DFT results

At the DFT (r2SCAN) level, a Sb substitutional on Ge (site 3 of 5) in trigonal ordered Sn₀.₃₇₅Ge₀.₃₁₂₅Si₀.₃₁₂₅ (P3m1) (on 1 of 15 sublattice sites) shows a ΔE_sub of 0.62 eV.
According to hybrid DFT (HSE06), a (1 0 0)-oriented tetragonal CaCo₂Si₂N surface (I4/mmm) (3.7 Å thick film) (remark: doubtful: it includes the strain energy of another functional's geometry) has an E_surf of 1.42 J/m2.